DFT results

Ti5Fe7 in #164
functional: r2SCAN meta-GGA
magnetic moment: 0.85 μ_B/atom